Computed values

Compound, Space group, System, Theory, Remark, ε(0), observed
CdLuNO, Pmma, -, DFT-PBEsol, doubtful: two programs disagree under PBEsol, 20.7, -
MgPbP2O8, C2/m, -, DFT-PBEsol, doubtful, 10.0, -
InGaAlP3, Imm2, -, DFT-PBEsol, -, 12.4, -
GeS2, Pna21, on the lattice of SiS2, DFT-r2SCAN, -, 8.7, -
ordered Cs1.25K0.75S0.5Se0.5, Cm, "+2.4% uniaxial strain along [100], other dimensions held", DFT-r2SCAN, -, 7.0, -
K2GaF5, P4/mmm, -, DFT-PBEsol, -, 7.6, -
B4NP2As, Cm, -, DFT-r2SCAN, doubtful, 19.7, -
Y2In2AlN5, R-3m, +1.5% shear strain between [0001] and [11-20], DFT-r2SCAN, -, 37.1, -
LiBSe2, I-42d, -, DFT-PBEsol, -, 8.5, -
SrCaRuH6, F-43m, -, DFT (LDA), -, 11.5, -
InGa6P7, Imm2, +0.8% biaxial strain in the (001) plane, DFT-PBEsol, -, 13.1, -
CuBC4N4, P-43m, +1.2% biaxial strain in the (111) plane, DFT-r2SCAN, -, 3.3, -
Ag3TiF7, R3m, +1% uniaxial strain along [11-20], DFT-r2SCAN, -, 9.3, -
Zn6GeO8, Fm-3m, -, DFT-r2SCAN, -, 16.8, -
BaTa2O6, P-31m, -, DFT-r2SCAN, -, 15.4, BaTa2O6 (phase not stated): static permittivity = 22 (film)
ordered Al0.75Ga0.25O, P1, -2.4% uniaxial strain along [001], DFT-r2SCAN, -, 6.7, -
Ba2HfPtO6, Fm-3m, -, DFT-PBEsol, -, 19.1, -
Li2GeF6, P-31m, on the lattice of Li2SnF6, DFT-PBEsol, doubtful: two programs disagree under PBEsol, 12.8, -
BaPb3O4, I4mm, -, DFT-PBEsol, doubtful: it relaxed to a cell whose proportions differ from the given one's by over 8%, 17.6, -
Sc5GaN6, Cm, -, DFT-r2SCAN, -, 12.1, -
ordered Li2S0.5Se0.5, P4/mmm, -, DFT-PBEsol, -, 7.7, -
Ag3LuBr6, R3, -, DFT-PBEsol, -, 11.2, -
Mo4SnPb3O16, R3, -, DFT-PBEsol, -, 18.0, -
AcInTe2, P21/m, -, DFT-PBEsol, -, 27.2, -